At the r²SCAN+rVV10 level, an unsupported 8-cation-layer ZrO₂ (112) slab cleaved from the tetragonal P42/nmc phase (atomic oxygen chemisorbed as peroxide, 1 per side in each 37 Å² surface cell, axes of the 3.6 × 3.6 × 5.2 Å cell) (remark: not checked against measurements) shows a distance between cation planes 1 and 2, counting inward from the surface (average of top and bottom faces) of 1.552 Å, a distance between cation planes 2 and 3, counting inward from the surface (average of top and bottom faces) of 1.933 Å, a distance between cation planes 3 and 4, counting inward from the surface (average of top and bottom faces) of 1.841 Å and a distance between cation planes 4 and 5, counting inward from the surface (average of top and bottom faces) of 1.770 Å.

At the r²SCAN+rVV10 level, an M-phase (P21/c) HfO₂ (110) film with 7 layers of metal ions and vacuum on both sides (uncovered surfaces) (remark: not checked against measurements) shows an interplanar spacing of cation planes 1 and 2, indexed from the surface with the higher vacuum energy level of 1.833 Å, an interplanar spacing of cation planes 2 and 3, indexed from the surface with the higher vacuum energy level of 1.643 Å, an interplanar spacing of cation planes 3 and 4, indexed from the surface with the higher vacuum energy level of 2.068 Å, an interplanar spacing of cation planes 4 and 5, indexed from the surface with the higher vacuum energy level of 1.476 Å, an interplanar spacing of cation planes 5 and 6, indexed from the surface with the higher vacuum energy level of 2.233 Å and an interplanar spacing of cation planes 6 and 7, indexed from the surface with the higher vacuum energy level of 1.269 Å.

According to r²SCAN+rVV10, an M-phase (P21/c) Hf₀.₅Zr₀.₅O₂ (010) film with 6 layers of metal ions and vacuum on both sides (2 H₂O adsorbed on each side of the slab per 27 Å² cell, alternating Hf and Zr cation planes) (remark: not checked against measurements) has a distance between cation planes 1 and 2, counting inward from the surface (average of top and bottom faces) of 2.610 Å, a distance between cation planes 2 and 3, counting inward from the surface (average of top and bottom faces) of 2.607 Å and a distance between cation planes 3 and 4, counting inward from the surface (average of top and bottom faces) of 2.604 Å.